First-principles data

Compound & System & Theory & Remark & Result \\
\hline
a free-standing (001) film of 6 cation layers cut from antipolar orthorhombic (Pbca) Hf0.5Zr0.5O2 & indexed on a 10.0 × 5.2 × 5.1 Å cell, Hf and Zr in alternate planes, bare, doped with 2 Y for Hf and 1 O vacancy per 53 Å² cell, dopants in the middle layers & PBEsol on r²SCAN+rVV10 geometries & not checked against measurements; includes a rearrangement of a face & solution energy (taking up bixbyite Y2O3 and giving off monoclinic HfO2) 0.268 eV per Y; magnitude of the change on doping in the vacuum-level step 0.45 eV \\
vacuum-separated ZrO$_2$ (001) slab containing 6 cation planes and constructed from the non-centrosymmetric orthorhombic structure (space group Pca2_1) & polar axis c, 1×2 cell, with 2 × (OH⁻ added on the positive face and H⁺ added on the negative face), doped with 1 Y for Zr and 1 interstitial H per 53 Å² cell, dopants in the middle layers & r²SCAN+rVV10 & not checked against measurements & solution energy (taking up bixbyite Y2O3 and H2O and giving off monoclinic ZrO2) -0.182 eV per Y \\